1. monoclinic P21/c HfO$_2$ doped with 12.5% Ti on the cation sites, clamped to the polar phase's (001) plane at -2% biaxial strain, in its own lowest orientation, one quasi-random Hf28Ti4O64 cell: DFT (r2SCAN) (remark: not checked against measurements) tr(ε^S)/3 (static, relative) 19.2, out-of-plane static permittivity at fixed strain, long axis along the film normal and twofold axis in plane 15.9, ⟨ε$_∞$⟩ 4.84, smallest principal component of the clamped static dielectric tensor 15.2, intermediate principal value of the clamped static dielectric tensor 20.9, maximum principal value of the clamped static dielectric tensor (constant strain) 21.5
2. CO2 adsorbed on Mo(110): RPBE//rev-vdW-DF2 (remark: the same calculation in rev-vdW-DF2 missed its lab check on binding energies) Gibbs adsorption energy within the harmonic approximation at 200 °C and 10 Pa 0.60 eV, Gibbs adsorption energy within the harmonic approximation at 300 °C and 10 Pa 0.85 eV, Gibbs adsorption energy within the harmonic approximation at 400 °C and 10 Pa 1.10 eV
3. β-Si3N4(0001) with 6.0 NH2 and 6.0 NH per nm², etch step (*N)2(*NH)SiF + H2O(g) → (*N)2SiF(OH)···*NH2 (H2O adding across the Si-N back bond (to *NH); biaxially strained by -2%), 1.44 nm² cell: r2SCAN+rVV10 d(Si–O) of the new bond in the product 1.73 Å, d(N–H) of the new bond in the product 1.03 Å
4. one Ni atom on free-standing monolayer h-BN with a 21.8° tilt boundary of pentagons and heptagons, with B-B bonds: RPBE on r2SCAN+rVV10 geometries (remark: not checked against measurements) E$_b$(top→bottom) through the sheet, referenced to the landing site 1.72 eV, through-layer migration barrier for an atom landing on the lower face, relative to its landing site 1.09 eV
5. Ru(0001) slab with H adatoms in threefold fcc sites at full monolayer coverage, C atom (bonded to 3 H and N; one of 8 alike) of intact adsorbed Zr(NMe2)4, coverage 0.99 per nm²: RPBE ΔSCF on r2SCAN+rVV10 geometries (remark: its lab check passed, but had no case like this; partly dissociated, with a bond stretched by over 18%; a bond of the surface opens) C 1s core-level binding energy (CLBE, Fermi-level reference, aligned to one measured peak) 285.28 eV
6. amorphous InGaZnO4 (cooled at 3 K/ps), Zn atom (bonded to 4 O; 2.07 Å from the defect) at an O vacancy (charge +2; the missing O was bonded to 1 In, 1 Ga and 2 Zn; nearest metals Zn at 2.1 Å, In at 2.2 Å, Zn at 2.3 Å, Ga at 2.6 Å and Ga at 3.6 Å): DFT (r2SCAN) (remark: such values missed their lab check; a learned potential made the glass; includes a lasting rearrangement of the glass) QCC C_Q for Zn-67 -22.2 MHz, η$_Q$ 0.59
7. aqueous cleavage of the Si-N bond of Si(NH2)3-NH2 (a cluster model of silicon nitride) by HO2⁻ (keeping its O-O bond), 3 further explicit waters, etchant at 1 mol/L, associative path: ωB97M-V/SMD//B3LYP-D4 (remark: this method missed its lab check) G$_{rel}$ of the product complex (25 °C, reference: infinitely separated reactants) -31.1 kJ mol⁻¹
8. MeOH adsorbed on fluorinated wurtzite ZnO(10-10), with 11.9 F per nm², coverage 0.75 per nm², intact: r2SCAN+rVV10 (remark: the surface is metastable, as it has a lower form) net Bader charge of the adsorbate 0.05 e, vacuum-level change caused by the adsorbate -0.43 eV